Mg4Pt7Si6 [Im-3m] was studied in r²SCAN, where its imaginary part of the interband dielectric function at 0.5 eV equals 16, its imaginary part of the interband dielectric function at 0.75 eV equals 12, its imaginary part of the interband dielectric function at 1 eV equals 11, its imaginary part of the interband dielectric function at 1.25 eV equals 15, its imaginary part of the interband dielectric function at 1.5 eV equals 21 and its imaginary part of the interband dielectric function at 2 eV equals 26.
Mg2Pd2Al [Immm] was studied in r²SCAN, where its L* equals 81, its CIE a* equals -1, its CIELAB yellow-blue coordinate b* equals 3 and its C* equals 4.
C18H20N8NiO2 [P-1] was studied in r2SCAN+rVV10, where its electron occupation of the 2p subshell per nitrogen atom equals 3.5, its N 2p-band center vs. VBM (occupied states) equals -4.40 eV, its electron occupation of the 1s subshell per hydrogen atom equals 0.6 and its H 1s-band center vs. VBM (occupied states) equals -6.50 eV.
Within r2SCAN shifted to the HSE06 gap, YIn2CrS6 [R3] is found to have an ordinary refractive index at 589 nm of 3.00 and a refractive index n_c at 589 nm of 3.02.